## trigonal Ge<sub>3</sub>TeS<sub>2</sub> (P3m1, no. 156)
vdW-DF3-opt2 results
mass density: 5.02 g/cm3
energy relative to competing phases: 53 meV/atom